Calculated properties

Electrons as charge carriers in As2Cd2Sr (#164) was studied in r2SCAN with spin–orbit coupling (remark: The undoped crystal's own electrons and holes change the coefficient by 10 μV/K or more up to 10¹⁸ per cm³ at 900 K, and the second set's often at heavier doping and lower temperature too. Those values hang on the gap, and on giving electrons and holes the same relaxation time. r2SCAN usually makes a gap too narrow. HSE06 gives these bands a gap of 0.84 eV), where its maximum S²σ/τ at 300 K equals 4.5 ×10¹⁰ W/(m K² s), its maximum S²σ/τ at 600 K equals 12 ×10¹⁰ W/(m K² s) and its maximum S²σ/τ at 900 K equals 22 ×10¹⁰ W/(m K² s). Within r²SCAN, Ba3ZnTa2O9 (P-3m1) (at 300 K) is found to have a lattice thermal conductivity along the a axis within a single 100 nm grain of 4.0 W/m·K, an intragrain lattice thermal conductivity along b for a grain size of 100 nm of 4.0 W/m·K and a c-axis lattice thermal conductivity of a single 100 nm grain of 3.2 W/m·K. Within r²SCAN, GaRhRuTi (#216) is found to have an rms atomic displacement of titanium per Cartesian direction at 0 K of 0.039 Å, an rms atomic displacement of ruthenium per Cartesian direction at 0 K of 0.031 Å, an rms atomic displacement of rhodium per Cartesian direction at 0 K of 0.032 Å and an rms atomic displacement of gallium per Cartesian direction at 0 K of 0.037 Å. Within HSE06 with spin–orbit coupling, electrons as charge carriers in AlH8N4Rb (#85) is found to have an absolute Seebeck coefficient S(T = 900 K) at doping level N = 1e+18 cm⁻³ of -528 μV K⁻¹, an absolute Seebeck coefficient S(T = 900 K) at doping level N = 1e+19 cm⁻³ of -331 μV K⁻¹ and an absolute Seebeck coefficient S(T = 900 K) at doping level N = 1e+20 cm⁻³ of -151 μV K⁻¹.